First-principles data

| crystal | space group | case | functional | result |
|---|---|---|---|---|
| trigonal Al2 Ge2 Tb1 | #164 | partner: Al(111), face: (0 0 1) | r2SCAN+rVV10 | interfacial adhesion work W$_{adh}$ with Al(111) at the r²SCAN+rVV10 level 1.42 J/m^2; r2SCAN+rVV10 wetting ratio with Al(111) 0.65; excess energy per unit area of the interface with aluminum (111) at the r²SCAN+rVV10 level 0.64 J/m^2 |
| Ga$_2$Sc$_4$O | I4/mmm | - | r2SCAN+rVV10 | interfacial adhesion work W$_{adh}$ with Al(111) at the r²SCAN+rVV10 level 2.01 J/m^2; excess energy per unit area of the interface with aluminum (111) at the r²SCAN+rVV10 level 0.20 J/m^2; r2SCAN+rVV10 wetting ratio with Al(111) 0.917 |
| antiperovskite AlEr$_3$C | - | - | r2SCAN+rVV10 | interfacial adhesion work W$_{adh}$ with Al(111) at the r²SCAN+rVV10 level 2.36 J/m^2; r2SCAN+rVV10 wetting ratio with Al(111) 1.075 |